Simulation summary

- CdHg6SeTe2S4 (#8): DFT-HSE06 CdHg6SeTe6–CdHg6SeS6 mixing energy (Imm2 endmembers as reference) 16.02 meV per atom
- CdHg6SeTe4S2 (#8): CAM-B3LYP CdHg6SeTe6–CdHg6SeS6 mixing energy (Imm2 endmembers as reference) 14.75 meV per atom